First-principles data

AgBiF5 (space group C2/c) by r2SCAN+D4 => calculated least direct gap 0.74 eV